Calculated properties

Crystal & Space group & Functional & Result \\
\hline
hexagonal Li$_3$Sr$_3$SbP$_2$ & P-62m & GGA-PBE & mass per unit volume 3.58 g/cm^3; energy relative to competing phases 23 meV/atom; atomization energy per atom 3.11 eV per atom \\
BaGeBr6 & R-3 & rev-vdW-DF2 & total magnetic moment per atom 0.00 μ_B/atom \\